gaseous BBr2SCH3 by ωB97X-D3(BJ) => dipole moment 2.36 D
gaseous PtClF(CO)2 by ωB97X-D3(BJ) => dipole moment 5.88 D
gaseous Y(iPr)Cl2, name: dichloro(isopropyl)yttrium by ωB97M-V without VV10//ωB97X-D3(BJ) => dipole moment 4.30 D
gaseous Cu3(C9H24N3Si2)2(hmds) (C9H24N3Si2 has SMILES CN(C)C(=N[Si](C)(C)C)[N-][Si](C)(C)C), from the crystal with space group C2/c, 2 formula units per primitive cell by rev-vdW-DF2 => dipole moment 2.33 D, lowest harmonic vibrational wavenumber 25 cm^-1, mean Cu-N bond length 1.888 Å, mean bridged Cu–Cu separation 2.692 Å
gaseous SiBr(CH3)2(N(CH3)2) by ωB97X-D3(BJ) => dipole moment 2.44 D
gaseous Nb(NH2)4F by ωB97X-D3(BJ) => dipole moment 3.08 D
gaseous Sc(CH3)2Br by ωB97X-D3(BJ) => dipole moment 2.09 D
gaseous Rh(CH2CHCH2)(NH2)2(CO)2 by ωB97X-D3(BJ) (remark: a species has a lower, rearranged form) => dipole moment 2.28 D
gaseous MgC13H30N4Si2, the monomer of Mg2(hmds)2(C7H12N3)2 (C7H12N3 has SMILES C1CN=C2[N-]CCCN2C1), from the crystal with space group Pbca, 4 formula units per primitive cell, an ordered model of a disordered crystal by rev-vdW-DF2 => dipole moment 5.56 D
gaseous Ta(C2H5)2(CH3)3 by ωB97X-D3(BJ) => dipole moment 2.24 D
gaseous SiCl3NH2 by ωB97X-D3(BJ) => dipole moment 2.45 D
gaseous MoCl(NCMe)2, name: bis(acetonitrile)chloromolybdenum by ωB97M-V without VV10//ωB97X-D3(BJ) => dipole moment 4.55 D
gaseous Ta(NH2)2F3 by ωB97X-D3(BJ) => dipole moment 2.74 D
gaseous Rh(OH)2Cl by ωB97X-D3(BJ) => dipole moment 1.31 D
gaseous Cr(C7H5F3)(C7H5N) (C7H5F3 has SMILES FC(F)(F)c1ccccc1, C7H5N has SMILES N#Cc1ccccc1), from the crystal with space group P21/c, 4 formula units per primitive cell by rev-vdW-DF2 => dipole moment 4.18 D, lowest harmonic vibrational wavenumber 26 cm^-1, mean Cr-C bond length 2.136 Å
gaseous triplet CuH(hfac)Cl, hfac: hexafluoroacetylacetonate by ωB97X-D3(BJ) (remark: a species has a lower, rearranged form; a species is a high-lying triplet, not what would really form) => dipole moment 2.85 D
gaseous Fe(CO)4(N2), name: tetracarbonyl(dinitrogen)iron by ωB97M-V without VV10//ωB97X-D3(BJ) => dipole moment 1.14 D
gaseous Ti(CH3CH(CH3)O)(CH3)Cl2 by ωB97X-D3(BJ) => dipole moment 3.40 D
gaseous La(C9H19N2)(C5Me5)2 (C9H19N2 has SMILES CCC(=NC(C)C)[N-]C(C)C), from the crystal with space group P21/c, 4 formula units per primitive cell, hypothetical packing copied from the Y analogue by rev-vdW-DF2 => dipole moment 1.85 D, mean La-N bond length 2.506 Å, mean La-C bond length 2.847 Å
gaseous TaHCp2I2 by ωB97X-D3(BJ) => dipole moment 8.08 D
gaseous ScBrCl2 by ωB97X-D3(BJ) => dipole moment 0.04 D
gaseous Mo((CH3)3CNH)Br3 by ωB97X-D3(BJ) => dipole moment 5.58 D
gaseous V(acac)3, from the crystal with space group P21/c by rev-vdW-DF2 => dipole moment 0.65 D, lowest harmonic vibrational wavenumber 20 cm^-1, mean V-O bond length 1.969 Å
gaseous BCl(OH)2 by ωB97X-D3(BJ) => dipole moment 1.09 D